Simulation summary

r²SCAN molecular dynamics gives a recoiling Sb atom in Sb2Te3 (tetradymite structure, bonded to 6 Te, 140-atom cell at 0 K, at r2SCAN+rVV10's lattice, kicked along [-0.84 1 -0.16 -0.28], 14° from pointing at a bonded neighbour, on a line that passes 0.8 Å from the Te atom 3.1 Å ahead, one trajectory after a recoil of 10.9 eV) a recoil atom displacement after 863.25 fs of 0.39 Å.
r²SCAN molecular dynamics gives a PKA on the N sublattice of Si2N2O (sinoite, lattice axes ordered c < b < a, site with 3 bonds to Si, 200-atom cell, 0 K, primary knock-on directed roughly 3° off [001], 63° from the nearest bond direction, line passing 0.2 Å from the N atom 4.8 Å ahead, single MD trajectory, recoil energy 61.6 eV) a recoil atom displacement after 293.65 fs of 2.64 Å and a recoil atom displacement after 437.34 fs of 3.17 Å.
r²SCAN molecular dynamics predicts that a recoiling O atom in InGaZnO4 (layered, Ga/Zn-ordered structure, axes b < a < c, bonded to 1 Ga and 3 In, 182-atom cell at 0 K, kicked about 3° off [001], 56° from pointing at a bonded neighbour, on a line that passes 1.7 Å from the O atom 4.5 Å ahead, one trajectory after a recoil of 15.7 eV) (remark: may be off, as a trajectory didn't conserve energy well) has a recoil atom displacement after 27.37 fs of 2.65 Å, a recoil atom displacement after 43.29 fs of 3.33 Å, a recoil atom displacement after 63.42 fs of 3.73 Å, a recoil atom displacement after 94.01 fs of 3.79 Å, a recoil atom displacement after 139.01 fs of 3.59 Å and a recoil atom displacement after 210.26 fs of 4.39 Å.
r²SCAN molecular dynamics gives a PKA on the As sublattice of InGaAs2 (ZB with CuAu ordering, 2 Ga + 2 In nearest neighbours, 144-atom cell, 0 K, PKA direction [1 -0.47 -0.69], 56° off the nearest-neighbour bond, straight-line miss distance 1.2 Å at the In atom 4.8 Å ahead, single run at 13.1 eV) a recoil atom displacement after 6.9 fs of 0.40 Å, a recoil atom displacement after 8.88 fs of 0.51 Å, a recoil atom displacement after 12.93 fs of 0.73 Å, a recoil atom displacement after 19.25 fs of 1.07 Å, a recoil atom displacement after 28.09 fs of 1.51 Å and a recoil atom displacement after 39.73 fs of 2.06 Å.
r²SCAN molecular dynamics predicts that a PKA on the B sublattice of BN (space group F-43m) (struck atom bonded to 4 N, 35.7 eV transferred, single event, 184 atoms per cell, 0 K, initial momentum along [-1 -0.72 0.65], 11° off the direction to a bonded atom, N lying 1.5 Å downrange at a lateral offset of 0.3 Å) has a recoil atom displacement after 2.23 fs of 0.54 Å, a recoil atom displacement after 3.15 fs of 0.72 Å, a recoil atom displacement after 4.73 fs of 0.87 Å, a recoil atom displacement after 6.76 fs of 0.90 Å, a recoil atom displacement after 10.13 fs of 0.93 Å and a recoil atom displacement after 15.3 fs of 0.98 Å.
r²SCAN molecular dynamics predicts that a PKA on the Al sublattice of AlSb (space group F-43m) (struck atom bonded to 4 Sb, 20.6 eV transferred, single event, 144 atoms per cell, 0 K, initial momentum along [-1 0.15 0.55], 46° off the direction to a bonded atom, Sb lying 5.0 Å downrange at a lateral offset of 1.2 Å) has a recoil atom displacement after 36.29 fs of 3.57 Å, a recoil atom displacement after 54.05 fs of 3.55 Å, a recoil atom displacement after 82.38 fs of 3.28 Å, a recoil atom displacement after 122.63 fs of 2.59 Å, a recoil atom displacement after 182.13 fs of 2.77 Å and a recoil atom displacement after 274.01 fs of 3.85 Å.
r²SCAN molecular dynamics predicts that a recoiling Al atom in AlN (space group P63mc) (wurtzite structure, bonded to 4 N, 192-atom cell at 0 K, kicked about 3° off [0001], 3° from pointing at a bonded neighbour, on a line that passes 0.1 Å from the N atom 1.9 Å ahead, one trajectory after a recoil of 106 eV) has a recoil atom displacement after 3.28 fs of 0.87 Å, a recoil atom displacement after 5.07 fs of 1.21 Å, a recoil atom displacement after 7.03 fs of 1.41 Å, a recoil atom displacement after 10.82 fs of 1.65 Å, a recoil atom displacement after 16.02 fs of 1.89 Å and a recoil atom displacement after 23.92 fs of 2.08 Å.
r²SCAN molecular dynamics gives a PKA on the N sublattice of Si3N4 (β-Si3N4, site on a 3-fold axis, CN = 3 (Si), 182 atoms, T = 0 K, recoil along the Miller–Bravais direction [-0.96 1 -0.04 0.97], 15° from the closest bond vector, passing 0.5 Å from the Si atom 1.7 Å along the path, one MD run at E_PKA = 42.8 eV) a recoil atom displacement after 292.66 fs of 2.36 Å and a recoil atom displacement after 440.45 fs of 2.07 Å.